First-principles data

MgSnP2 in I-42d by r2SCAN+rVV10 => V/N 24.8 Å3/atom
Rb2S3 in Cmc21 by r2SCAN+rVV10 => density 3.01 g/cm³, energy above the lowest-energy combination of other phases -43 meV/atom, energy of cohesion 3.15 eV/atom [expt.: density 2.68 g/cm³]
RaAu in P63/mmc by r²SCAN => density 8.77 g/cm³, energy of cohesion 3.12 eV/atom, electronic DOS g(E_F) 0.533 per eV per atom
AgO2 in P42/mnm by r²SCAN => net magnetization 0.00 Bohr magnetons per atom
CsScO2 in P63/mmc, carriers: electrons by PBEsol, with HSE06's band energies => electron mobility along the highest-mobility axis (full matrix elements) 88 cm² V⁻¹ s⁻¹, ab-plane electron mobility μ_e for tetragonal, trigonal or hexagonal symmetry 88 cm² V⁻¹ s⁻¹, electron mobility μ_n parallel to c (tetragonal, trigonal or hexagonal symmetry) 39 cm² V⁻¹ s⁻¹, electron mobility weighted by the density-of-states effective mass to the power 3/2 90 cm² V⁻¹ s⁻¹, momentum relaxation time τ_m of electrons 18 fs, thermopower magnitude at an electron density of 10¹⁸ cm⁻³ from the same model 450 μV/K
GaCl in Cmcm by r2SCAN+D4 => V/N 23.9 Å3/atom
Sn2Ta2O7 in Cc by r²SCAN => density 7.71 g/cm³, energy above the lowest-energy combination of other phases 85 meV/atom, energy of cohesion 6.26 eV/atom [expt.: Sn2Ta2O7 (sukulaite, Fd-3m): density 8.33 g/cm³ (synthetic)]
ilmenite-type TiSnO3 in R-3 by r2SCAN+rVV10 => effective hole mass m_h* along the direction of largest mass 0.66 m0, energy separation to the next band at the valence band maximum 2.55 eV, minimum CB to CB+1 separation ΔE_min around the CBM 0.07 eV, minimum energy spacing between the highest and second-highest valence bands near the band edge 2.44 eV